Simulation summary

rearranged form of bare monoclinic HfO2(001), then modified (O replaced by 2 Cl: 2.8 per nm²), recoil ejection of Cl from the surface, kick along the outward normal to the Cl atom, which has 3 Cl-Hf bonds to the surface and lies 2.26 Å below the highest atom, 1.06 nm² cell at 0 K, one trajectory after a recoil of 7.568 eV / r2SCAN molecular dynamics / force pulling the Cl atom back toward the surface at 73.26 fs 0.93 eV/Å / force pulling the Cl atom back toward the surface at 89.57 fs 0.60 eV/Å / force pulling the Cl atom back toward the surface at 104.3 fs 0.41 eV/Å